Formula  Symmetry  System  Functional  Distance from As to O (the nearest O among the neighbors of As and of its starting site) [Å]  Distance from As to O (the 2nd nearest O among the neighbors of As and of its starting site) [Å]  Distance from As to O (the 3rd nearest O among the neighbors of As and of its starting site) [Å]  Distance from As to Ga (the nearest Ga among the neighbors of As and of its starting site) [Å]  Distance from As to Ga (the 2nd nearest Ga among the neighbors of As and of its starting site) [Å]  Distance from As to Ga (the 3rd nearest Ga among the neighbors of As and of its starting site) [Å]
α-Ga2O3  R-3c, rhombohedral  As_O center, q = +5, As displaced from the lattice site on relaxation, similar to a vacancy–interstitial complex  HSE  1.73  1.76  2.03  2.87  2.89  2.93